Calculated properties

crystal  system  theory  surface preparation energy (distortion to the adsorption geometry) [eV]  adsorbate deformation energy [eV]  ΔE_int of the deformed adsorbate and slab [eV]  nonlocal correlation contribution to the adsorption energy (dispersion) [eV]
SiMe3Cl adsorbed on Si(100)-(2×1), with one Br on each dimer atom  molecular adsorbate, areal density 0.85 nm⁻²  r2SCAN+rVV10  0.00  0.00  -0.35  -0.24